DFT results

Formula, Space group, Case, Method, Remark, Result
pristine Mo(110) surface, -, "etch step CH3F(g) → CH3 (on 3 Mo) + F (on 3 Mo) (CH3F breaking its C-F bond), 1.12 nm² surface cell", transition-state theory on rev-vdW-DF2//r2SCAN+rVV10, not checked against measurements, "lg(r/s⁻¹) per free surface site at 25 °C, starting from the gas at a pressure of 1 Torr -3.3; lg(r/s⁻¹) per free surface site at 250 °C, starting from the gas at a pressure of 1 Torr -0.8; lg(r/s⁻¹) per free surface site at 600 °C, starting from the gas at a pressure of 1 Torr 0.8"
amorphous Ga-Zn oxide (Ga:Zn = 1:5), -, "O atom (bonded to 4 Zn; 3.16 Å from the defect) at interstitial H (charge +1; as a hydroxyl; nearest metals Zn at 2.3 Å, Zn at 2.4 Å, Zn at 2.5 Å, Zn at 2.7 Å and Zn at 2.7 Å)", DFT-r2SCAN, such values missed their lab check; a learned potential made the glass; includes a lasting rearrangement of the glass, ¹⁷O quadrupole coupling C_Q (eQV_zz/h) 2.22 MHz; quadrupole asymmetry parameter η 0.17
initially pristine wurtzite ZnO(10-10) with HBr adsorbed at 4.5 nm⁻², -, "removal of one surface atom as ZnBr2(g), 1.34 nm² surface cell", RPBE//r2SCAN+rVV10, not checked against measurements; an upper bound, "minimum removal energy over the sites sampled, any ligands coming from the surface 1.82 eV"
Ru, "P63/mmc, #194", "migration of the fluorine interstitial, slowest diffusion direction, parallel to the (001) plane", RPBE + harmonic transition-state theory on rescaled r2SCAN geometries and vibrations, "not checked against measurements; most of the impurity would be trapped at vacancies, so a measured diffusivity would be lower; reaching this path from the most stable site may cost more", log10 of the diffusion coefficient in m²/s at 100 °C -17.4; log10 of the diffusion coefficient in m²/s at 400 °C -12.5; log10 of the diffusion coefficient in m²/s at 800 °C -10.2; apparent activation energy of the diffusion coefficient at 400 °C 0.81 eV; log₁₀ of the diffusivity prefactor in m²/s at 400 °C -6.4
NiAl, Pm-3m, "in biaxial tension in (111), equal strains in the plane, free along its normal", DFT-r2SCAN, past the first instability in r2SCAN, perpendicular strain ε_⊥ at an in-plane biaxial strain of 22% -5.0 %; perpendicular strain ε_⊥ at an in-plane biaxial strain of 24% -5.2 %
methylated amorphous SiO2 with 2.8 Si-CH3/nm² and 1.4 OH/nm² (model of SiOCH), -, "MoCl5 adsorbed on a full inhibitor layer of bis(dimethylamino)dimethylsilane (bound by SiMe2(NMe2)2 + H* → SiC4H12N* + C2H7N; 0.7 per nm²), 1.45 nm² supercell, gas pressure 10 Pa", transition-state theory on rev-vdW-DF2//r2SCAN+rVV10, "not checked against measurements; one patch of a glass that a learned potential made; the adsorbed precursor is ionized, so this holds only at about one per cell; the slab may have a lower form; with estimated vibrations", "log10 θ_mol,eq (fractional, non-reactive) at 400 °C -7.9"
InGaZnO4, "P2/m, #10", "pair made of an indium vacancy defect and silicon replacing gallium, Ga and Zn ordered in rows, charge -2, C1 symmetry, local vibrational mode: the 3rd highest of 4", DFT-r2SCAN, "its lab check passed, but had no case like this", harmonic vibrational frequency 826 cm-1; harmonic LVM frequency ω with ³⁰Si instead of ²⁸Si as the defect Si atom 816 cm-1; harmonic vibrational frequency with ¹⁸O substituted for ¹⁶O at an O site 1.66 Å from the defect Si atom 810 cm-1
substrate-free film of 6 cation layers cut parallel to (10-10) from a wurtzite-type AlN crystal (P63mc), -, "2×1 surface unit cell, area 31 Å², NH3 adsorbed on both sides, 2 on each", r2SCAN+rVV10, not checked against measurements, "σ_surf along the 6.20 Å cell vector (tension-positive convention) -0.85 N/m; surface stress ⊥ 6.20 Å cell edge (+ tensile, − compressive) -1.10 N/m; shear surface stress along the 6.20 Å cell edge (absolute value) 0.00 N/m"
monoclinic HfO2, -, "copper in an interstitial position, charge 0, spin 1/2, about C1 symmetry, nucleus: Hf with 7 O at 2.04 to 2.29 Å, 4.29 Å from the atom with the most spin", DFT-HSE06, "hardly checked against measurements for such a metal; this charge is never the stable one; the orbital term is left out, and may be large; the isotropic part lacks core polarization", Hf-177 isotropic HFCC 42.1 MHz; ¹⁷⁷Hf anisotropic hyperfine parameter b (A∥ = a + 2b) 1.20 MHz
the gas-phase ligand exchange InCp + Al(CH3)3 → In(CH3) + Al(CH3)2Cp, -, -, transition-state theory with Eckart tunneling on ωB97M-V//ωB97X-D3(BJ), not checked against measurements; a lower saddle may exist, "log10 per-collision reaction probability (HPL, 100 °C) -17.5; log10 per-collision reaction probability (HPL, 200 °C) -14.8; log10 per-collision reaction probability (HPL, 300 °C) -13.1; log10 per-collision reaction probability (HPL, 400 °C) -11.8"
pair of neutral Zr and Te atoms in vacuum, -, "lowest-energy state found, with respect to the isolated atoms", scalar-relativistic r2SCAN, not checked against measurements; r2SCAN's free Zr atom has a configuration that isn't the lowest in CCSD(T), pair interaction energy at an interatomic distance of 1.1 Å 170.2 eV; pair interaction energy at an interatomic distance of 1.2 Å 116.1 eV; pair interaction energy at an interatomic distance of 1.3 Å 79.11 eV; pair interaction energy at an interatomic distance of 1.4 Å 53.71 eV; pair interaction energy at an interatomic distance of 1.5 Å 35.94 eV; pair interaction energy at an interatomic distance of 1.6 Å 23.84 eV
gas-phase reaction SiMe(NMe2)3 + NH3 → Si(NH2)(NMe2)3 + CH4, -, -, PBE0-D3(BJ), not checked against measurements; the barrier from the reactants' complex may be much higher, "one-step barrier height in enthalpy at 298 K with respect to the free reactants 219.4 kJ mol⁻¹; entropy of the transition state relative to the separated reactants at 298 K and 1 bar, single step -165 J/(mol K)"
gas-phase dissociative electron attachment e⁻ + ZnMe(CH2tBu) → Zn(CH2tBu)⁻ + CH3, -, -, B2GP-PLYP-D3(BJ)//ωB97X-D3(BJ), not checked against measurements, thermochemical onset at 0 K 2.24 eV
"(2×1) Si(100) with Cl on every dimer atom, one each", -, "etch step (*Si)2(*SiCl)SiCl → the surface without it + SiCl2(g) (SiCl2 leaving, with its neighbour's Cl), 1.18 nm² surface cell", transition-state theory on rev-vdW-DF2//r2SCAN+rVV10, r2SCAN+rVV10 missed its lab check on barriers; for the first to leave a perfect terrace; the products lie above the transition state, "base-10 logarithm of the rate constant over the barrier, in s⁻¹, at 25 °C -59.4; base-10 logarithm of the rate constant over the barrier, in s⁻¹, at 250 °C -27.5; base-10 logarithm of the rate constant over the barrier, in s⁻¹, at 600 °C -10.5"
"In-Si-O in the amorphous phase, cation composition In:Si = 5:1", -, -, DD-PBE0, a learned potential made the glass; not checked against measurements, ε_∞ 3.65
SiH2(NEt2)2 adsorbed on bare α-Al2O3(0001), -, "coverage 0.73 per nm², intact", ωB97M-V//r2SCAN+rVV10, "not checked against measurements; partly dissociated, with a bond stretched by over 18%", binding energy to the surface (negative if bound) -3.47 eV
an isolated pair of neutral Zr and Sb atoms, -, "lowest electronic state found, relative to the separate atoms", scalar-relativistic LDA, not checked against measurements, pair interaction energy at an interatomic distance of 2.4 Å -4.169 eV
In-Ga-O in the amorphous phase (In:Ga at. ratio 3:1), -, "In atom (bonded to 5 O at 2.02 to 2.34 Å), undefected host, quenched structure no. 2", r2SCAN with semicore states, "such values missed their lab check, which had only other elements; a learned potential made the glass", ¹¹⁵In quadrupole coupling C_Q (eQV_zz/h) 391 MHz
LiTaO3, "R3c, #161", "LiNbO3 prototype, [10-1-1] tensile loading, all other stresses zero", DFT-r2SCAN, -, small-strain Young's modulus 254 GPa
gaseous InOCl, -, name: chlorooxoindium, ωB97X-D3(BJ), -, "vibrational wavenumber in the harmonic approximation (mode 1 out of 4, lowest first) 135 cm-1; vibrational wavenumber in the harmonic approximation (mode 2 out of 4, lowest first) 135 cm-1; vibrational wavenumber in the harmonic approximation (mode 3 out of 4, lowest first) 404 cm-1; vibrational wavenumber in the harmonic approximation (mode 4 out of 4, lowest first) 828 cm-1"
Hf, P63/mmc, "O trapped at a vacancy, vacancies in equilibrium, under 1 bar of O2, if no compound forms", r2SCAN+rVV10 on rescaled r2SCAN geometries, "not checked against measurements; a site further from the vacancy may bind it more; beyond the dilute limit, so only a formal value", log10 of the oxygen solubility (atoms per host atom) at 100 °C 43.9; log10 of the oxygen solubility (atoms per host atom) at 400 °C 22.6; log10 of the oxygen solubility (atoms per host atom) at 800 °C 12.8
F-precovered Ir(111) (3.9 F per nm²) with adsorbed CH2OH, -, surface cell area 1.03 nm², optB88-vdW//rev-vdW-DF2, the same calculation in rev-vdW-DF2 missed its lab check on clean surfaces, "formation energy (gas-phase references: CH4, H2O, H2) 0.07 eV; change in adsorbate binding energy from the clean surface (positive = weakened, negative = strengthened) -0.67 eV"
gaseous HfCl(NMe2)3, -, name: chlorotris(dimethylamido)hafnium, binary-encounter-Bethe (BEB) theory on Hartree-Fock orbitals with an ωB97M-V threshold, not checked against measurements; Hartree-Fock's electronic state may differ from DFT's, total electron impact ionisation cross-section at 70 eV 30.8 Å²; total electron impact ionisation cross-section at 100 eV 30.0 Å²; total electron impact ionisation cross-section at 200 eV 23.8 Å²; total electron impact ionisation cross-section at 500 eV 14.0 Å²; total electron impact ionisation cross-section at 1000 eV 8.46 Å²
the gas-phase reaction Co(acac)(C4H6) → Co(acac) + butadiene, -, "C4H6: butadiene, acac: acetylacetonato", a collision-limit estimate on ωB97M(2)//PBE0-D3(BJ), not checked against measurements; a ground state's spin is unsure, log10 of the upper-bound first-order rate constant (s⁻¹) in the high-pressure limit at 200 °C -4.4; log10 of the upper-bound first-order rate constant (s⁻¹) in the high-pressure limit at 300 °C -0.3; log10 of the upper-bound first-order rate constant (s⁻¹) in the high-pressure limit at 400 °C 2.6